DFT results

PET-OMAD-S (machine-learned potential) run on MgZnMo2O8 [P2] finished: formation energy referenced to the P2/c phases of ZnMoO4 and MgMoO4 = -0.492 meV/atom